Calculated properties

GFN1-xTB (tight binding) predicts that a neutral single vacancy in simple cubic germanium (#221) (vs. pure elements, 32 atoms/cell) has a defect formation enthalpy ΔHf of -0.07 eV. Measurements on Ge (diamond cubic, Fd-3m) find a vacancy formation energy of 2 eV (approximate, charged vacancies, quenching).
WC predicts that a neutral N-on-Ge antisite in Ge3Si3N8 (P-6) (28-atom cell, from the pure elements) (remark: doubtful: it includes the strain energy of another functional's geometry) has a defect formation enthalpy ΔHf of 6.09 eV.
DFT-LDA predicts that a neutral W vacancy (site 2 of 7) in TaW7N8 (Pm) (32-atom cell, from the pure elements) (remark: doubtful: it includes the strain energy of another functional's geometry) has a defect formation enthalpy ΔHf of -1.44 eV.
DFT (PBEsol) gives a neutral vacant Sn site in Rh2CdSn (#225) (vs. pure elements, 32 atoms/cell) a defect formation enthalpy ΔHf of 2.44 eV.
PET-OMat-S (machine-learned potential) predicts that neutral N in an interstitial position in Fe2Ni (#71) (in the iron-rich limit, using a cell of 27 atoms) has a defect formation enthalpy ΔHf of -0.08 eV.
SevenNet-l3i5 (machine-learned potential) predicts that a neutral Cu vacancy (next to 4 Al and 4 Cu) in NiCu2Al (F-43m) (32-atom cell, from the pure elements) has a defect formation enthalpy ΔHf of 0.35 eV.
revPBE predicts that a neutral vacant Al site in TaAl (#166) (in the tantalum-rich limit, using a cell of 32 atoms) (remark: doubtful: it includes the strain energy of another functional's geometry) has a defect formation enthalpy ΔHf of 2.45 eV.
DFT (PBE) gives a neutral Ta-on-Co antisite defect (site 1 of 2) in TaCo2 (#166) (+1% biaxial (111) strain, 24-atom supercell, Co-rich conditions) (remark: doubtful: it includes the strain energy of another functional's geometry) a defect formation enthalpy ΔHf of 1.79 eV.
DFT (r2SCAN) gives a neutral vacant Si site in Ta3Ni2Si (#227) (vs. pure elements, 24 atoms/cell) (remark: doubtful: it includes the strain energy of another functional's geometry) a defect formation enthalpy ΔHf of 3.91 eV.
DFT (PBE) predicts that a neutral vacant N site (next to 3 Ge and 1 Si) in Ge5SiN8 (#216) (vs. pure elements, 28 atoms/cell) has a defect formation enthalpy ΔHf of 3.02 eV.
DFT (PBE) gives a neutral vacant Ga site (site 3 of 4) in Ga2AlAsSb2 (#8) (vs. pure elements, 36 atoms/cell) (remark: doubtful) a defect formation enthalpy ΔHf of 2.16 eV.
DFT (r2SCAN) predicts that a neutral vacant Cd site in CdHgTe2 (#156) (vs. pure elements, 36 atoms/cell) has a defect formation enthalpy ΔHf of 2.51 eV.
SevenNet-0+D3(BJ) (machine-learned potential) predicts that a neutral W vacancy in WMoS4 (P-6m2) (under +2% of biaxial strain in the (0001) plane, 24-atom cell, from the pure elements) has a defect formation enthalpy ΔHf of 4.42 eV.
DFT (PBEsol) gives a neutral vacant W site (next to 6 Se) in W2SSe3 (#156) (vs. pure elements, 24 atoms/cell) (remark: doubtful: it includes the strain energy of another functional's geometry) a defect formation enthalpy ΔHf of 4.76 eV.
MACE-MPA-0 (machine-learned potential) gives neutral interstitial As in gallium arsenide (#119) (-3% biaxial (001) strain, 32-atom supercell, As-rich conditions) a defect formation enthalpy ΔHf of 3.05 eV.
DFT (r2SCAN) predicts that a neutral In-on-P antisite (site 1 of 4) in InGa5P6 (Cm) (36-atom cell, from the pure elements) (remark: doubtful: it includes the strain energy of another functional's geometry) has a defect formation enthalpy ΔHf of 3.52 eV.
DFT (PBEsol) gives a neutral vacant Sn site (next to 1 C) in Sn3CGe2 (#156) (vs. pure elements, 24 atoms/cell) a defect formation enthalpy ΔHf of 1.80 eV.
DFT (PBE) gives a neutral vacant In site in InGaO3 (#148) (vs. pure elements, 40 atoms/cell) a defect formation enthalpy ΔHf of 7.63 eV.
DFT (PBE) predicts that a neutral vacant O site (site 1 of 2) in Mg2ZnO3 (#12) (vs. pure elements, 36 atoms/cell) has a defect formation enthalpy ΔHf of 5.34 eV.
DFT (PBEsol) predicts that a neutral O vacancy (site 3 of 3) in Li3AsO4 (Pmn21) (32-atom cell, from the pure elements) has a defect formation enthalpy ΔHf of 3.23 eV.
PET-OMat-S+D3(BJ) (machine-learned potential) predicts that a neutral Cr-on-Si antisite defect in a sheet of chromium silicon telluride (vs. pure elements, 30 atoms/cell) has a defect formation enthalpy ΔHf of 1.27 eV.
DFT (r2SCAN) gives a neutral Fe-on-Ge antisite defect in briartite (Cu2FeGeS4) (vs. pure elements, 32 atoms/cell) (remark: not the ground state; doubtful: it includes the strain energy of another functional's geometry) a defect formation enthalpy ΔHf of 0.32 eV.
DFT (PBEsol) predicts that a neutral vacant As site in In2NAs (#160) (vs. pure elements, 52 atoms/cell) has a defect formation enthalpy ΔHf of -0.20 eV.
DFT (PBEsol) predicts that a neutral Pd-on-Zn antisite defect in Ti2PdZn (#123) (referenced to the elemental phases, 32 atoms per supercell, biaxial ε∥ = +2% in (001)) has a defect formation enthalpy ΔHf of -0.48 eV.
PBE+D3 gives a neutral vacant N site in spinel tin nitride (#227) (in the tin-rich limit, using a cell of 28 atoms) (remark: doubtful: it includes the strain energy of another functional's geometry) a defect formation enthalpy ΔHf of 1.47 eV.
DFT (r2SCAN) gives neutral interstitial Sc in ScAl2N3 (#186) (vs. pure elements, 48 atoms/cell) a defect formation enthalpy ΔHf of 6.09 eV.
PET-OMAD-S (machine-learned potential) gives a neutral W-on-Si antisite defect (site 1 of 2) in WSiC2 (#156) (vs. pure elements, 32 atoms/cell) a defect formation enthalpy ΔHf of 2.28 eV.
DFT (r2SCAN) gives a neutral vacant P site (next to 3 B and 1 Ga) in GaBP2 (#160) (vs. pure elements, 28 atoms/cell) (remark: doubtful: it includes the strain energy of another functional's geometry) a defect formation enthalpy ΔHf of 3.57 eV.
DFT (PBE) predicts that a neutral Zr-on-Pb antisite (4-fold site) in Pb3ZrTi2O9 (Pm) (30-atom cell, from the pure elements) has a defect formation enthalpy ΔHf of -2.34 eV.
PET-MAD-S 1.6 (machine-learned potential) gives a neutral Si-on-W antisite in VWGe2Si2 (Amm2) (36-atom cell, from the pure elements) a defect formation enthalpy ΔHf of 3.65 eV.
PET-OMat-S (machine-learned potential) predicts that a neutral vacant Sb site (next to 1 S and 5 Te) in a sheet of Sb4S3Te3 (vs. pure elements, 20 atoms/cell) has a defect formation enthalpy ΔHf of 1.00 eV.
DFT (PBE) gives a neutral Al vacancy (site 2 of 6) in Ta2WMoAl12 (Pmmm) (32-atom cell, from the pure elements) (remark: doubtful: it includes the strain energy of another functional's geometry) a defect formation enthalpy ΔHf of 0.94 eV.